Calculated properties

compound, symmetry, case, method, remark, result
beta-silicon nitride, -, "Taᵢ, net spin 2 μB at charge +1 and 1 μB at charge 0", r2SCAN meta-GGA, such values missed their lab check, emission width at 0 K (electron capture at charge +1) 0.50 eV; emission width at 0 K (hole capture at charge 0) 0.54 eV
hydroxyl-covered monoclinic HfO₂(001) with a bridging OH density of 7.6 × 10¹⁴ cm⁻², -, "N atom (in C4H13HfN2O; bonded to 2 C and Hf; one of 2 alike) of the adsorbed product of the step O-Hf(NMe2)3* + H2O → O-Hf(NMe2)2(OH)* + HNMe2 (earlier: Hf(NMe2)4 binds at O-H and loses NMe2 as HNMe2), coverage 0.95 per nm²", PBEsol ΔSCF on r²SCAN+rVV10 geometries, "its lab check passed, but had no case like this; the product may have lower forms", "core-level N 1s binding energy (from the vacuum level of the adsorbate-free surface, calibrated to one measured line) 402.61 eV"
short-circuited TiN(111)/Hf₀.₅Zr₀.₅O₂(001)/TiN(111) capacitor with a polar Pca2_1 film and Ti-terminated electrodes, -, "8 cation planes thick, ordered alloy, rock-salt TiN strained to fit the film, abrupt single-domain model, polarization counted from cubic fluorite, with 1/2 O removed and 1/2 N added for each outermost cation at its top interface, polarized toward the top interface", TASK on r²SCAN+rVV10 geometries, the same calculation in HSE06 missed its lab check; the film became distorted at an interface, electron barrier (interface that the polarization points away from) 1.22 eV; electron barrier (interface that the polarization points toward) 0.75 eV; hole barrier (interface that the polarization points away from) 4.11 eV; hole barrier (interface that the polarization points toward) 4.58 eV
MoO₂(HBr)(NH)Br* dissociation to MoO₂(NH)Br* + HBr* on β-Mo₂N(001) (Mo/N termination), -, -, RPBE//rev-vdW-DF2, this method puts whole depositions too far uphill; the program warned about an electronic state, reaction energy (each species adsorbed separately) -0.03 eV
[FeBr(H₂O)₅]+ in water, -, "octahedral, quintet", B3LYP-D4/C-PCM with no outer waters, -, O-H bond length of the most positive H 0.971 Å; zero-point energy 318.6 kJ/mol; coordination number of Fe 6
extra H atom placed interstitially in amorphous In-Ga-Sn-Zn oxide with In:Ga:Sn:Zn = 2:1:1:2, -, "Fermi level at the conduction band minimum, against ½H2", r2SCAN meta-GGA, "a learned potential made the glass; not checked against measurements; some of its traps are shallow in r2SCAN, and may ionise in a larger cell", standard deviation over sites of the formation energy (charge -1) 0.44 eV
hafnium diboride (HfB₂), P6/mmm, "F at a vacancy trap on the Hf sublattice, F next to 6 B and 2 Hf, including the vacancy's formation, F taken from F2 gas, removed Hf referred to the pure element", PBEsol on rescaled r²SCAN geometries, not checked against measurements, solution energy (without zero-point energy) 5.17 eV; solution energy (with zero-point energy from r2SCAN) 5.19 eV
W atom dissolved interstitially in amorphous Al₃O₃N, -, "charge 0, mean over cells", r2SCAN meta-GGA, a learned potential made the glass; charge or spin leaves the guest in some cells; an electronic state is unsure, Bader charge of W (at the transition state of migration) 0.25 e; net spin moment (at the transition state of migration) 1 μB; distance from W to its nearest atom (at the transition state of migration) 1.90 Å; strain energy of the glass (at the transition state of migration) 6.85 eV
bare TiO₂ rutile (110) surface, -, "O atom (in ClMoO2; bonded to Mo) of reacted MoO2Cl2 (split into ClMoO2 (on O and Ti) and Cl (on Ti)), coverage 0.87 per nm²", r²SCAN+rVV10, other products may be lower, bond length O-Mo 1.67 Å; height above the adsorbate-free surface's top heavy atom 2.4 Å
OH adsorbed on silicon (100)-(2×1) terminated with one Br per dimer atom, -, "coverage 0.85 per nm², intact", HSE06-D3//r²SCAN+rVV10, not checked against measurements; a bond of the surface opens, adsorption energy (negative if bound) -2.50 eV
amorphous ternary oxide containing indium and zinc in a mole ratio of 1 to 1, -, "O atom (neighbours In at 2.08 Å (which has 5 O), In at 2.12 Å (6 O), In at 2.12 Å (6 O)), defect-free, quenched sample 5, 1 eV broadening, energy scale calibrated to ZnO's measured peak", LAK with a full core hole on r²SCAN geometries, such values missed their lab check; a learned potential made the glass, onset of the O K-edge absorption (where the cross-section reaches 0.25 Mb) 531.16 eV; centroid of the O K-edge absorption (over 528 to 548 eV) 537.76 eV; peak energy of the O K-edge absorption (1st of 2 peaks) 533.2 eV; peak energy of the O K-edge absorption (2nd of 2 peaks) 537.1 eV
clean InN(0001)-2×2 with In adatoms, -, "neutral Zn atom on In's site, 1.30 nm² cell", r²SCAN+rVV10, "includes a rearrangement of the surface; the polar slab has an unscreened field; the reference's carrier lies at the surface, so it depends on that one's depth", Bader charge of the Zn atom (in the top atomic layer (a site that bears an adatom)) 1.05 e
TiN(111)/HfO₂(001)/TiN(111) heterostructure with HfO₂ in the monoclinic phase, -, Ti atom (bonded to 4 N at 2.05 to 2.11 Å and 1 O at 2.23 Å; bonded to the added N; in the electrode's outer plane) at interstitial N (1.4 Å outside the electrode's outer plane) in a stack, PBEsol ΔSCF on r²SCAN geometries, atoms' shifts narrowly missed their lab check; one small model of the interface, core-level Ti 2p binding-energy shift (relative to the same atom without the defect) 0.13 eV; initial-state part of the Ti 2p shift (relative to the same atom without the defect) 0.13 eV; final-state (screening) part of the Ti 2p shift (relative to the same atom without the defect) 0.00 eV
amorphous In-Ga-Zn-O (In:Ga:Zn = 2:1:1), -, metal with a share of the trapped electrons at interstitial H (charge -1; with two electrons trapped on metals), r2SCAN meta-GGA, "such values missed their lab check, which had only other elements; a learned potential made the glass; most sites may ionize in a larger cell; some sites aren't minima in HSE06; most sites include a lasting rearrangement of the glass; most sites are probably less stable than at charge +1", size of the quadrupole coupling C_Q of ¹¹⁵In (mean over the 11 sites where it's bonded to 5 O) 237 MHz
elementary step O₃* ⟶ O₂* + O* on a Rh(211) surface precovered with hexafluoroacetylacetonate at 1.7 nm⁻², -, "1.78 nm² cell, hfac: hexafluoroacetylacetonate", harmonic transition-state theory on r²SCAN+rVV10//rev-vdW-DF2, the same calculation in rev-vdW-DF2 missed its lab check on clean surfaces' barriers; it may split as it lands; the layer has a lower arrangement that the search missed; the search may have missed a lower arrangement of the layer; the slab's lower magnetic state isn't used, log10 of the forward rate constant in s⁻¹ (200 °C) 12.3; log10 of the forward rate constant in s⁻¹ (300 °C) 12.4; log10 of the forward rate constant in s⁻¹ (400 °C) 12.5
rhombohedral lanthanum aluminate, -, "Sr_La, in its lowest form at each charge", HSEsol, "rough, as the host's stress is far from linear; not checked against measurements", "relaxation volume (charge -1, Fermi level at the valence band top) 0.2 Å³; relaxation volume (charge -1, Fermi level at the conduction band bottom) 2.0 Å³; slope of the formation energy with tensile biaxial strain in the (001) plane (charge -1, Fermi level at the valence band top) 11 meV/%; slope of the formation energy with tensile strain under uniaxial stress along [100] (charge -1, Fermi level at the valence band top) 2 meV/%"
amorphous In-Ga-Zn-O (In:Ga:Zn = 3:2:1), -, "O atom (bonded to 2 In, 1 Ga and 1 Zn at 1.90 to 2.23 Å), defect-free, quenched sample 8", r2SCAN meta-GGA, such values missed their lab check; a learned potential made the glass, quadrupole coupling C_Q of ¹⁷O 1.81 MHz; field-gradient asymmetry η 0.39
"hydroxylated (11̄02) surface of α-Al₂O₃, with 4.1 terminal and 4.1 bridging OH per square nanometre", -, "ordered monolayer of the aminosilane C10H17NSi (O-H* + R-SiMe2(NMe2) → O-SiMe2R* + HNMe2, R = phenyl), 2.74 molecules per nm², 2 per cell", BEEF-vdW on rev-vdW-DF2 geometries, not checked against measurements, "reaction energy per molecule (from the uncoated surface and the gas, negative if favourable) -0.83 eV"
titanium disilicide (TiSi₂), Cmcm, "I at a vacancy trap on the Si sublattice, the lowest of the inequivalent Si sites, I next to 4 Ti and 8 Si", PBEsol on rescaled r²SCAN geometries, "not checked against measurements; the lowest interstitial has a host atom off its site, which may take a high barrier to reach; the small cell strains the interstitial, raising its energy; includes the vacancy's move to another kind of site", "binding energy of interstitial I to the vacancy (positive if they attract, without zero-point energy) 5.58 eV; binding energy of interstitial I to the vacancy (positive if they attract, with zero-point energy from r2SCAN) 5.58 eV"
amorphous ternary oxide containing indium and gallium in a mole ratio of 1 to 5, -, "O atom (bonded to 3 Ga; 3.76 Å from the defect) at interstitial H (charge -1; as a hydroxyl; nearest metals Ga at 2.6 Å, In at 2.7 Å, Ga at 2.8 Å, Ga at 2.9 Å and Ga at 3.2 Å)", LAK on r²SCAN geometries, "such values missed their lab check; a learned potential made the glass; metals trap two of the electrons, and in HSE06 such forms are almost never as stable as charge +1; includes a lasting rearrangement of the glass; the sign means little, as η is near 1", quadrupole coupling C_Q of ¹⁷O -4.11 MHz
bare (101̄0) facet of hexagonal wurtzite ZnO, -, "surface Zn atom (bonded to 3 O, and to F of the adsorbate; level with the adsorbate-free surface's top heavy atom; Zn-O 1.93 to 2.08 Å, Zn-adsorbate F 1.94 Å) beside reacted HF (split into F (on Zn) and H (on O)), coverage 0.75 per nm²", HSE06 ΔSCF on r²SCAN+rVV10 geometries, "its lab check passed, but had no case like this; other products may be lower", core-level Zn 2p3/2 binding-energy shift (relative to the substrate's own line) 0.84 eV
CH₃C(ads) on Ir(100), -, -, rev-vdW-DF2, this method missed its lab check, formation energy (against CH4(g) and H2(g)) 0.60 eV
hafnon (hafnium silicate), -, "Vac_Hf–F_O, charge 0, spin 1/2, about C1 symmetry, nucleus: F with 1 Si at 1.62 Å and 1 Hf at 2.46 Å, part of the defect, 3.14 Å from the atom with the most spin", PBEsol on HSE06 geometries, this charge is never the stable one; in a test radical the isotropic part was over 25% off the all-electron value, isotropic ¹⁹F hyperfine coupling a -2.70 MHz; axial ¹⁹F hyperfine coupling b (A∥ = a + 2b) 1.88 MHz
α-quartz silica, -, "Vac_Si–P_Si, net spin 0 μB at charge -1 and 1 μB at charge -2", HSE06 hybrid DFT, "a lower electronic state was found; one charge is never the lowest (negative U); one vibration describes it poorly; from an extrapolated curve; such barriers missed their lab check, and real ones can be far lower", Marcus capture barrier (electron capture at charge -1) 0.10 eV